DFT results

optB86b-vdW predicts that AlN in F-43m has a Hill-averaged shear modulus G_H of 121.6 GPa, a VRH Young's modulus of 303.0 GPa, an elastic constant C11 of 287.1 GPa, an elastic constant C12 of 154.4 GPa and an elastic constant C44 of 182.3 GPa. Measurements on AlN (P63mc) find a shear modulus of 127 GPa (typical polycrystalline ceramic, density 3.23 g/cm3) and a Young's modulus of 308 GPa (ceramic, 298 K, dense). PBE gives ordered Sn0.2Si0.8C in I-4m2 a Hill-averaged shear modulus G_H of 154.0 GPa, a VRH Young's modulus of 364.3 GPa, an elastic constant C11 of 433.7 GPa, an elastic constant C12 of 24.08 GPa and an elastic constant C13 of 118.9 GPa. Stillinger-Weber (force field) predicts that Cd2S3Zn in I-4m2 has a Hill-averaged shear modulus G_H of 35.25 GPa, a VRH Young's modulus of 90.38 GPa, an elastic constant C11 of 131.2 GPa, an elastic constant C12 of 34.42 GPa, an elastic constant C13 of 46.35 GPa and an elastic constant C33 of 106.1 GPa. RPBE gives Ga2Te5 in I4/m a Hill-averaged shear modulus G_H of 14.05 GPa, a VRH Young's modulus of 32.03 GPa, an elastic constant C11 of 31.18 GPa, an elastic constant C12 of -4.05 GPa and an elastic constant C13 of 10.76 GPa. PET-OMat-S (machine-learned potential) gives ScAlN2 in R-3m a Hill-averaged shear modulus G_H of 140.7 GPa, a VRH Young's modulus of 346.9 GPa, an elastic constant C11 of 437.9 GPa, an elastic constant C12 of 126.0 GPa, an elastic constant C13 of 87.46 GPa and an elastic constant C33 of 468.2 GPa. PBEsol gives ordered CuCl0.5Br0.5 in R-3m a Hill-averaged shear modulus G_H of 12.33 GPa, a VRH Young's modulus of 34.84 GPa, an elastic constant C11 of 84.46 GPa, an elastic constant C12 of 58.77 GPa and an elastic constant C13 of 61.00 GPa. MACE-MPA-0 (machine-learned potential) predicts that Al2MgO6Ti in P4/mmm has a Hill-averaged shear modulus G_H of 114.0 GPa, a VRH Young's modulus of 285.4 GPa, an elastic constant C11 of 354.0 GPa, an elastic constant C12 of 102.7 GPa, an elastic constant C13 of 111.4 GPa and an elastic constant C33 of 367.5 GPa. SevenNet-l3i5 (machine-learned potential) gives CuGaO2 in P3m1 a Hill-averaged shear modulus G_H of 21.72 GPa, a VRH Young's modulus of 61.28 GPa, an elastic constant C11 of 140.1 GPa, an elastic constant C12 of 91.06 GPa, an elastic constant C13 of 98.24 GPa and an elastic constant C33 of 185.5 GPa.